Computed values

lone cesium atom on a free-standing one-layer h-BN membrane with a 21.8° pentagon/heptagon tilt grain boundary of the N-N bonded type, adsorption site on approach from below
functional: r2SCAN+rVV10
q_Bader(Cs): 0.22 e
Hirshfeld spin moment of Cs: 0.71 Bohr magnetons
M_tot: 1 Bohr magnetons
nearest-neighbor Cs–N distance: 3.33 Å

one Cs atom on a free-standing 1H-MoSe2 sheet missing one complete MoSe_6 trigonal prism, adsorbed state, relaxed
functional: r2SCAN+rVV10
q_Bader(Cs): 0.85 e
Hirshfeld spin moment of Cs: 0.00 Bohr magnetons
M_tot: 1 Bohr magnetons
nearest-neighbor Cs–Se distance: 3.59 Å